Simulation summary

[DD-PBE0 on HSE06 geometries] w-AlN, cadmium dopant on an aluminum site, charge 0, spin 1/2, about C3v symmetry, nucleus: Al with 4 N at 1.87 to 1.90 Å, 1.9 Å from the atom with the most spin, mean of 3 alike: quadrupole coupling eQVzz/h of ²⁷Al = 5.05 MHz, net spin on the atom (in its Voronoi cell) = -0.003 electrons